DFT results

Task: estimate the r2SCAN+rVV10 result for monoclinic UCe₂K₃Se₆ (space group C2/m).
Answer: average volume of potassium atoms by Bader partitioning 21.6 Å³, average volume of cerium atoms by Bader partitioning 21.6 Å³, average volume of uranium atoms by Bader partitioning 22.9 Å³ and average volume of selenium atoms by Bader partitioning 40.0 Å³

Q: What does r2SCAN+rVV10 give for orthorhombic TeS₇Cl₂ (space group Pnma)?
A: The average volume of tellurium atoms by Bader partitioning is 24.6 Å³, the average volume of sulfur atoms by Bader partitioning is 25.3 Å³ and the average volume of chlorine atoms by Bader partitioning is 29.2 Å³.

Q: What does DFT-r2SCAN give for tetragonal Ga₄AuAg₃Sr₂ (space group P-4m2)?
A: The average volume of strontium atoms by Bader partitioning is 19.5 Å³, the average volume of silver atoms by Bader partitioning is 24.1 Å³, the average volume of gold atoms by Bader partitioning is 26.6 Å³ and the average volume of gallium atoms by Bader partitioning is 19.8 Å³.

Task: estimate the DFT-r2SCAN result for triclinic Ge₃Si₁₃ (space group P1).
Answer: average volume of germanium atoms by Bader partitioning 23.0 Å³ and average volume of silicon atoms by Bader partitioning 20.0 Å³

Q: What does DFT-r2SCAN give for orthorhombic ZnAuSc₂ (space group Pmmn)?
A: The average volume of scandium atoms by Bader partitioning is 11.7 Å³, the average volume of gold atoms by Bader partitioning is 30.4 Å³ and the average volume of zinc atoms by Bader partitioning is 21.7 Å³.

Q: What does DFT-r2SCAN give for orthorhombic PuY₄Se₅ (space group Immm)?
A: The average volume of yttrium atoms by Bader partitioning is 16.2 Å³, the average volume of plutonium atoms by Bader partitioning is 22.1 Å³ and the average volume of selenium atoms by Bader partitioning is 31.1 Å³.

Q: What does r2SCAN+rVV10 give for rhombohedral Ca₂AsI (space group R-3m)?
A: The average volume of calcium atoms by Bader partitioning is 14.9 Å³, the average volume of arsenic atoms by Bader partitioning is 42.9 Å³ and the average volume of iodine atoms by Bader partitioning is 48.9 Å³.

Q: What does DFT-r2SCAN give for monoclinic IrNaF₆ (space group C2/m)?
A: The average volume of sodium atoms by Bader partitioning is 8.3 Å³, the average volume of iridium atoms by Bader partitioning is 11.0 Å³ and the average volume of fluorine atoms by Bader partitioning is 16.4 Å³.

Q: What does DFT-r2SCAN give for ZrMn3Ni12 (space group P4/mmm)?
A: The average volume of zirconium atoms by Bader partitioning is 11.7 Å³, the average volume of manganese atoms by Bader partitioning is 10.2 Å³ and the average volume of nickel atoms by Bader partitioning is 11.9 Å³.

Task: estimate the DFT-r2SCAN result for tetragonal Au₄PtMg₅ (space group P4/mmm).
Answer: average volume of magnesium atoms by Bader partitioning 5.5 Å³, average volume of platinum atoms by Bader partitioning 27.9 Å³ and average volume of gold atoms by Bader partitioning 28.8 Å³

Task: estimate the DFT-r2SCAN result for tetragonal Pt₅Rh₄Mn₄ (space group I4/m).
Answer: average volume of manganese atoms by Bader partitioning 10.1 Å³, average volume of rhodium atoms by Bader partitioning 15.1 Å³ and average volume of platinum atoms by Bader partitioning 17.3 Å³

Q: What does DFT-r2SCAN give for orthorhombic PaCuS₃ (space group Cmcm)?
A: The average volume of copper atoms by Bader partitioning is 12.9 Å³, the average volume of protactinium atoms by Bader partitioning is 18.0 Å³ and the average volume of sulfur atoms by Bader partitioning is 23.2 Å³.